Calculated properties

We ran r2SCAN+rVV10 on cubic NiAl(110) on orthorhombic CaNb$_2$O$_4$(100) (remark: this method failed a lab check: work of separation) and found that its work of separation is 1.55 J/m^2.

When the GaAsP (P content 87.5%)/AlGaP (Al content 81.25%) heterojunction, coherently strained to (001)-oriented GaP is calculated with HSE06 + SOC, the electron barrier from the first layer into the second layer is -0.482 eV, the hole barrier from the first layer into the second layer is 0.596 eV, the theoretical energy gap of the first layer is 2.095 eV and the theoretical energy gap of the second layer is 2.208 eV.

When monoclinic Ta$_2$Se$_3$(10$\bar{1}$) on spinel Mg$_2$GeO$_4$(110) is calculated with r2SCAN+rVV10 (remark: this method failed a lab check: work of separation), the work of separation is 0.53 J/m^2.

When the InAlAs (In content 25%)/InAlP (In content 75%) heterojunction, coherently strained to (110)-oriented InP is calculated with HSE06 + SOC, the electron barrier from the first layer into the second layer is -0.250 eV, the hole barrier from the first layer into the second layer is 0.205 eV, the theoretical energy gap of the first layer is 1.713 eV and the theoretical energy gap of the second layer is 1.668 eV.